Task: estimate the MGGAC result for MnTl₁₂ [Im3̄].
Answer: DOS within ~0.4 eV of E_F 0.485 states/eV per atom, spin polarization P close to the Fermi level -10.71 % and largest on-site spin moment 4.315 Bohr magnetons

Q: What does GGA-PBEsol give for TiCoIrSn [I4̄m2]?
A: The polycrystalline shear modulus in the Voigt-Reuss-Hill approximation is 79.82 GPa, the Young's modulus E in the Hill approximation is 212.9 GPa, the stiffness matrix element C11 is 272.3 GPa, the stiffness matrix element C12 is 184.1 GPa, the stiffness matrix element C13 is 169.7 GPa and the stiffness matrix element C33 is 331.7 GPa.

Q: What does r²SCAN give for Ca₂Mg₃Al [R3̄m]?
A: The ρλ along the c-axis is 12.15 10⁻¹⁶ Ω m².

Q: What does r²SCAN give for RbAuF₆ [R3̄] (remark: doubtful)?
A: The electron effective mass m* is 4.95 m₀.

Task: estimate the DFT-LDA result for Mg₃NBi [Pm3̄m].
Answer: mean atomic volume 17 Å3/atom

Task: estimate the SevenNet-0 (machine-learned potential) result for Y₆C₂NO₃ [C2/m] (remark: without LO-TO splitting).
Answer: highest optical phonon frequency at Γ 475 cm-1

Task: estimate the HSE result for Y₁₀PN [P2/m] ((001)-plane biaxial strain: +3%).
Answer: mean atomic volume 31 Å3/atom

Task: estimate the r2SCAN+rVV10 result for Ge2Se [P21/m].
Answer: mean atomic volume 25 Å3/atom

Task: estimate the r²SCAN result for rocksalt stannous telluride ((111) plane strained biaxially by +2%, remaining dimensions unchanged).
Answer: ΔE vs. the undeformed cell 7.664 meV/atom and mean in-plane normal stress in the tension-positive convention 1.836 GPa

Task: estimate the rSCAN result for Mg₃MnSe₂Te₂ [R3m] (remark: not the ground state).
Answer: harmonic mean of the directional hole effective masses 0.395 m₀ and largest on-site spin moment 4.426 Bohr magnetons

Task: estimate the HSE result for wurtzite zinc monosulfide (P = 2 GPa).
Answer: theoretical VBM–CBM gap 3.4 eV
Measurements on ZnS (2H, P63mc) at ambient pressure find a band gap of 3.91 eV (2 K, gap at Gamma).

Task: estimate the PET-OMat-S (machine-learned potential) result for Ba₂PtH₄ [I4/mmm].
Answer: stiffness matrix element C44 5.31 GPa, Poisson's ratio (Voigt–Reuss–Hill average) 0.355, v_L (polycrystal) 2.804 km s⁻¹, transverse elastic wave velocity in the polycrystal 1.328 km s⁻¹ and Debye temperature from elastic wave velocities 169.9 K